DFT-HSE06 gives Mo on Sn's site in rutile SnO2 in P42/mnm (charge +1, spin 1/2, about D2h symmetry, nucleus: Sn with 6 O at 2.05 to 2.10 Å, 3.21 Å from the atom with the most spin, mean of 2 alike) (remark: the isotropic part lacks core polarization) a tin-119 hyperfine tensor eigenvalue with the smallest absolute value of -871 MHz, a principal ¹¹⁹Sn hyperfine coupling constant of intermediate magnitude of -877 MHz and a principal ¹¹⁹Sn hyperfine coupling constant of largest magnitude of -919 MHz.